First-principles data

r2SCAN+U predicts that the (100) surface of manganese palladium fluoride (Mn<sub>3</sub>PdF<sub>8</sub>) (No. 65) has a surface energy of 0.56 J/m².
r2SCAN+rVV10 gives the (123) surface of silver copper iron telluride (AgCuFe<sub>2</sub>Te<sub>4</sub>) (No. 82) (remark: may be polar) a surface energy of 0.43 J/m².
DFT (r2SCAN) predicts that the (011) surface of sodium titanium niobium telluride (Na<sub>2</sub>Ti<sub>2</sub>NbTe<sub>5</sub>) (No. 25) has a surface energy of 0.40 J/m².
DFT (r2SCAN) predicts that the (221) surface of Sc-Ni-Zn-Al compound Sc<sub>3</sub>Ni<sub>8</sub>Zn<sub>3</sub>Al<sub>2</sub> (No. 221) (spin polarisation off) has a surface energy of 1.80 J/m².
r2SCAN+rVV10 gives the (001) surface of silver copper iodide (AgCuI<sub>2</sub>) (No. 122) a surface energy of 0.26 J/m².
DFT (r2SCAN) predicts that a Ce<sub>2</sub>H<sub>4</sub>Se(0001) slab (No. 166) has a surface energy of 0.81 J/m².
r2SCAN+rVV10 gives an In<sub>2</sub>Ge<sub>2</sub>Te(101) slab (No. 141) a surface energy of 0.61 J/m².
DFT (r2SCAN) gives the (100) surface of Mn2VO5 (C2/c) a surface energy of 0.73 J/m².
DFT (r2SCAN) predicts that the (221) surface of Sc5Co8Sn3 (Pm-3m) has a surface energy of 1.90 J/m².
DFT (r2SCAN) predicts that the (112) surface of CeSiC2 (I-42d) has a surface energy of 1.40 J/m².
DFT (r2SCAN) predicts that the (310) surface of lead nickel oxide (Pb<sub>2</sub>Ni<sub>3</sub>O<sub>9</sub>) (No. 197) has a surface energy of 0.81 J/m².
DFT (r2SCAN) predicts that the (110) surface of manganese nickel silicide (Mn<sub>3</sub>NiSi) (No. 198) has a surface energy of 1.98 J/m².
DFT (r2SCAN) gives the (20-3) surface of vanadium gallium carbide (V<sub>8</sub>GaC<sub>4</sub>) (No. 12) a surface energy of 2.42 J/m².
DFT (r2SCAN) gives the (20-23) surface of niobium manganese silicide (Nb<sub>2</sub>Mn<sub>3</sub>Si) (No. 194) a surface energy of 2.55 J/m².
DFT (r2SCAN) gives a BeB<sub>9</sub>O<sub>16</sub>H<sub>3</sub>(100) slab (No. 1) a surface energy of 0.57 J/m².
DFT (r2SCAN) gives a niobium oxide phosphate(101) slab (No. 119) a surface energy of 0.62 J/m².
DFT (r2SCAN) gives the (310) surface of manganese iridium boride (Mn<sub>3</sub>IrB) (No. 221) (remark: perhaps lowered by a distortion) a surface energy of 1.07 J/m².
DFT (r2SCAN) gives the (001) surface of RbCuMnSe2 (I-4m2) (remark: may be polar) a surface energy of 0.82 J/m².
DFT (r2SCAN) gives the (02-21) surface of Mn-Pd compound Mn<sub>3</sub>Pd (No. 166) a surface energy of 1.63 J/m².
r2SCAN+rVV10 predicts that the (001) surface of lithium manganese arsenide (LiMnAs) (No. 129) has a surface energy of 0.60 J/m².
DFT (r2SCAN) predicts that the (001) surface of TiVN2 (I41/amd) has a surface energy of 1.54 J/m².
DFT (r2SCAN) predicts that the (331) surface of cesium potassium arsenide (Cs<sub>2</sub>KAs) (No. 216) (remark: perhaps lowered by a distortion) has a surface energy of 0.19 J/m².
DFT (r2SCAN) predicts that the (21-30) surface of Mn-Al compound Mn<sub>3</sub>Al (No. 194) has a surface energy of 1.73 J/m².
r2SCAN+rVV10 gives the (111) surface of Cs-Ba-Bi compound Cs<sub>2</sub>Ba<sub>3</sub>Bi<sub>4</sub> (No. 62) (remark: may be polar) a surface energy of 0.51 J/m².
DFT (r2SCAN) gives a caesium germanium iodide(011) slab (No. 19) (remark: perhaps lowered by a distortion) a surface energy of 0.17 J/m².
DFT (r2SCAN) predicts that the (001) surface of barium strontium silicide (BaSr<sub>3</sub>Si<sub>2</sub>) (No. 31) has a surface energy of 0.55 J/m².
DFT (r2SCAN) gives the (121) surface of KTiTe2 (P2/c) a surface energy of 0.18 J/m².
DFT (r2SCAN) gives the (010) surface of Li2Mn2GaTe5 (P1) a surface energy of 0.34 J/m².
DFT (r2SCAN) gives the (11-22) surface of ZnGaAlAs2S (P3m1) a surface energy of 0.87 J/m².
r2SCAN+rVV10 predicts that a Zr<sub>5</sub>P<sub>10</sub>O<sub>28</sub>F<sub>14</sub>(001) slab (No. 12) (remark: perhaps lowered by a distortion) has a surface energy of 0.13 J/m².
DFT (r2SCAN) gives the (111) surface of Cs2CdGe4 (F-43m) (remark: may be polar) a surface energy of 0.32 J/m².
DFT (PBEsol) gives a CuAl2-type iron digermanide(112) slab a surface energy of 1.42 J/m².